Calculated properties

Within r2SCAN, the (101) surface of CaUCoSi6 [P4mm] is found to have a surface energy γ of 1.23 J m-2. Within r2SCAN (on a learned potential's structures, which DFT didn't relax again where its forces were small, with any size correction from that potential's own relaxations), CaGa₂O₄ [P2₁/m, monoclinic] (ion: Ca, by: vacancy, directions: 1) is found to have a Ca vacancy migration barrier of 0.47 eV. YOBr [P4/nmm, tetragonal] was studied in HSE06+D3, where its mean atomic volume equals 19.2 Å³ per atom. Br|Ge2Si3|Br with 12×10¹² electrons per cm² was studied in VASP (PBE, rigid bands), where its Stark-induced change in the band gap equals 160 meV and its capacitive equivalent thickness equals 1.52 nm. fluorite-type NbH2 [Fm-3m] was studied in PBE, where its magnetization M equals 0.00 μ_B/atom. Ba₂La₂Bi₃ [I2₁3, cubic] was studied in PBE, where its formation energy from the elements equals -0.94 eV per atom. delta-AlO(OH) [Pmn2₁, orthorhombic] was studied in r2SCAN+rVV10, where its Fröhlich coupling constant for electrons equals 1.57, its Fröhlich polaron binding energy for electrons equals 186.8 meV, its static dielectric constant used in the polaron calculation equals 9.2 and its ⟨ħω_LO⟩ equals 116 meV. Cs₂PdPt₂Se₄ [Fmmm, orthorhombic] was studied in r2SCAN+rVV10, where its magnetization M equals 0.00 μ_B/atom.